[HSE06-D3(BJ)//r²SCAN+rVV10] bare Ge(111), with adatoms and rest atoms (2×2), etch step PF3(g) → F (on 1 Ge) + PF2 (on 1 Ge) (PF3 breaking its P-F bond), 1.66 nm² cell (remark: not checked against measurements; a lower path may exist): activation barrier (from the adsorbed state) = 1.14 eV, transition-state energy (relative to the separated reactants) = 0.75 eV, reverse barrier = 0.99 eV, overall barrier (largest rise from any state to a later one) = 1.14 eV
[r²SCAN+rVV10] α-cristobalite SiO2(101) with 4.9 NH2 per nm², etch step (*O)3Si(NH2) + HF(g) + HF(g) → (*O)3SiF + HF(g) + NH3(g) (HF replacing NH2, with a second HF as the proton's relay), 1.63 nm² cell (remark: this method missed its lab check on barriers; the surface is metastable, as it has a lower form): activation barrier (from the adsorbed state) = 0.60 eV, transition-state energy (relative to the separated reactants) = -0.93 eV, reverse barrier (from the adsorbed products) = 0.67 eV, overall barrier (largest rise from any state to a later one, desorption included) = 0.89 eV
[HSE06-D3(BJ)//r²SCAN+rVV10 with a CCSD(T) cluster correction] slab of Si(111) whose top-layer atoms are each capped with one Br, etch step (*Si)3SiBr + NH3(g) → (*Si)3Si(NH2) + HBr(g) (NH3 replacing Br), 1.15 nm² cell (remark: r2SCAN+rVV10 missed its lab check on barriers): activation barrier (from the adsorbed state) = 1.55 eV, transition-state energy (relative to the separated reactants) = 1.41 eV, reverse barrier (from the adsorbed products) = 1.23 eV, overall barrier (largest rise from any state to a later one, desorption included) = 1.55 eV
[RPBE//r²SCAN+rVV10] Si0.5Ge0.5(100)-2×1 capped with one F per dimer atom, etch step F(g) → F (on its neighbour Si), with the surface's Si-Si parted (the first reaction of F• near the Ge-Si back bond of (*Ge)(*Si)(*SiF)GeF), near the site: one Si atom starts bonded to Si at 2.34, Si at 2.37, Si at 2.37, Ge at 2.40 Å, 1.22 nm² cell (remark: r2SCAN+rVV10 missed its lab check on barriers; a barrierless path may exist; a lower path may exist; another bond may react more easily; one random arrangement of the alloy; semilocal DFT tends to lower or remove radicals' barriers; the etchant has already bound at the start; the saddle may be that of another motion): activation barrier (from the start of the path) = 0.44 eV, transition-state energy (relative to the separated reactants) = -2.64 eV
[HSE06-D3(BJ)//r²SCAN+rVV10 with a ωB97M-V cluster correction] NH2/NH-terminated β-Si3N4(0001) (6.0 and 6.0 nm⁻², respectively), reaction N-H* + As(NMe2)3 → N-As(NMe2)2* + HNMe2 (first ligand exchange), 1.50 nm² cell (remark: r2SCAN+rVV10 missed its lab check on barriers): activation barrier (from the adsorbed state) = 1.48 eV, transition-state energy (relative to the separated reactants) = 0.78 eV, reverse barrier (from the adsorbed products) = 0.13 eV